{"compound": "(11-20)-oriented Ag3Au2La4 surface", "space_group": "P-3m1, no. 164", "system": "t_film = 10.2 Å", "method": "r²SCAN+SOC", "calculated Eg [eV]": 0.00}
{"compound": "Ni2LiP2", "space_group": "I4/mmm, no. 139", "system": "neutral phosphorus monovacancy, 25-atom simulation cell", "method": "LDA", "near-Fermi-level density of states (DOS, window half-width ≈ 0.4 eV) [states/eV per atom]": 0.531}
{"compound": "Zn3SSeTe", "space_group": "Imm2", "system": "(100) surface, 4.0 Å film", "method": "PBEsol", "surface energy [J/m²]": 0.32}
{"compound": "NbV2Ga2", "system": "(001) film, about 10 Å thick ({110} on the underlying tetragonal axes), with Ta for the outermost V", "method": "HSE12s", "calculated Eg [eV]": 0.00}
{"compound": "Zr2HfSeSTe4", "space_group": "Cm, no. 8", "method": "rev-vdW-DF2", "calculated Eg [eV]": 0.00}
{"compound": "Mo2NbTi", "space_group": "P4/mmm, no. 123", "method": "r²SCAN+rVV10", "near-Fermi-level density of states (DOS, window half-width ≈ 0.4 eV) [states/eV per atom]": 1.135}
{"compound": "VMg2Br6", "space_group": "C2/m, no. 12", "system": "sheet, N = 2 layers", "method": "rev-vdW-DF2", "remark": "doubtful: differences from other cells or methods may come from unequal k-meshes, smearings or other settings", "orientationally averaged effective hole mass (harmonic average) [m0]": 3.483}
{"compound": "L12 SnPd3", "system": "ruthenium replacing tin, 1 out of 8", "method": "PET-OMat-S+D3(BJ) (machine-learned potential)", "substitution energy [eV]": 3.48}
{"compound": "NbTi2Zr4N7", "space_group": "R-3m, no. 166", "system": "scandium replacing zirconium (site 2 of 2), dopant: Sc, 8.33%", "method": "r²SCAN+rVV10+SOC", "near-Fermi-level density of states (DOS, window half-width ≈ 0.4 eV) [states/eV per atom]": 0.357}
{"compound": "In4P2AsSb", "space_group": "P3m1", "system": "(11-20) surface, 10.7 Å film", "method": "r2SCAN", "IP [eV]": 5.03}
{"compound": "(1 0 0)-oriented Pt8Zr surface", "space_group": "I4/mmm, no. 139", "system": "t_film = 8.4 Å", "method": "r2SCAN", "remark": "doubtful", "near-Fermi-level density of states (DOS, window half-width ≈ 0.2 eV) [states/eV per atom]": 1.115}
{"compound": "ZnNbTi2", "space_group": "P4/mmm, no. 123", "system": "neutral niobium monovacancy, 32-atom simulation cell", "method": "r2SCAN", "average outward displacement of the defect's nearest neighbors [Å]": -0.040, "maximum host-atom displacement Δr_max [Å]": 0.066}